DFT results

According to r2SCAN, the (100) surface of SrSc2S4 in Pnma has an ionization energy of 5.02 eV.
According to r2SCAN, a (101)-oriented HoCuS2 surface in Pnma, #62 (remark: 4f levels left out) has an ionization energy of 5.04 eV.
At the r2SCAN level, a (001)-oriented Na2Pd3O4 surface in Immm, #71 shows an ionization energy of 1.78 eV.
At the r²SCAN+U level, a (100)-oriented spinel manganese ferrite surface in Fd-3m, #227 shows an ionization energy of 5.17 eV.
At the r2SCAN level, a (11-1)-oriented La2CuS4 surface in P21/c, #14 shows an ionization energy of 4.91 eV.
According to r²SCAN+rVV10, the (112) surface of Ca2SeS in P-4m2 has an ionization energy of 5.25 eV.
According to r2SCAN, a (311)-oriented Hf2TiO6 surface in Pbcn, #60 has an ionization energy of 7.04 eV.
At the r²SCAN+rVV10 level, a (110)-oriented Cu3VTe2Se2 surface in Cmm2, #35 shows an ionization energy of 4.44 eV.
According to r2SCAN, a (130)-oriented Bi3InO7 surface in C2221, #20 has an ionization energy of 4.98 eV.
At the r2SCAN level, a (0001)-oriented Ca4N2HBr surface in R-3m, #166 shows an ionization energy of 5.69 eV.
According to r2SCAN, a (010)-oriented CdZn2O3 surface in Cc, #9 has an ionization energy of 5.69 eV.
At the r²SCAN+rVV10 level, a (100)-oriented As2Se2S surface in Pnma, #62 shows an ionization energy of 5.28 eV.
At the r²SCAN+rVV10 level, a (11-20)-oriented HgGa4P4Se surface in R3m, #160 shows an ionization energy of 5.52 eV.
At the r2SCAN level, a (001)-oriented Rb2Zn3S4 surface in Ibam, #72 shows an ionization energy of 2.76 eV.
At the r²SCAN+rVV10 level, the (010) surface of Na3Fe5O9 in C2/c shows an ionization energy of 4.86 eV.
At the r2SCAN level, a (100)-oriented zinc sulfate surface in I-4, #82 shows an ionization energy of 8.70 eV.